DFT results

compound, space group, functional, volume per atom [Å^3/atom]
monoclinic Nb3WO8, P2/m, MACE-MPA-0 (machine-learned potential), 12